DFT results

PBEsol predicts that orthorhombic Cu10Al3ZnGa2 (space group Amm2) (remark: doubtful: the cell and its end members may not have kept one structure) has an energy of mixing from Cu5Zn2Ga and Cu5Al2Ga in the I4/mmm structure of -3.910 meV/atom.